HSE06 on r2SCAN geometries gives cubic BN (F-43m) with C on 3.12% of the N sites (2.7×10²¹ cm⁻³) (periodic array of neutral dopants, at the undoped r2SCAN lattice, site symmetry -43m, no spin-orbit coupling) (remark: not checked against measurements; another form is close in energy, and other methods may prefer it) a free-hole-to-acceptor ratio p/N_A of 1. r2SCAN on r2SCAN+rVV10 geometries gives Cd-doped γ-InSe (space group R3m), 2% Cd on the In sublattice, 3.4×10²⁰ cm⁻³ (bulk layered crystal, periodic array of neutral dopants, site beside 3 Se and 1 In (in its layer's upper half, along z), at the undoped r2SCAN+rVV10 lattice, site symmetry 3m, no spin-orbit coupling) (remark: not checked against measurements; another form is close in energy, and other methods may prefer it) a free-hole-to-acceptor ratio p/N_A of 1. HSE06 on r2SCAN geometries predicts that bulk GaAs (F-43m) in which 3.12% of the arsenic sites are occupied by tin (impurity density 6.9×10²⁰ cm⁻³) (periodic array of neutral dopants, at the undoped r2SCAN lattice, no spin-orbit coupling) (remark: not checked against measurements) has a free-hole-to-acceptor ratio p/N_A of 1 and a theoretical intrinsic band gap of the host material of 1.304 eV. r2SCAN meta-GGA predicts that bulk SiGe (F-43m) in which 3.12% of the germanium sites are occupied by vanadium (impurity density 7.3×10²⁰ cm⁻³) (ordered alloy, periodic array of neutral dopants, at the undoped r2SCAN lattice, no spin-orbit coupling) (remark: not checked against measurements) has a free-hole-to-acceptor ratio p/N_A of 1.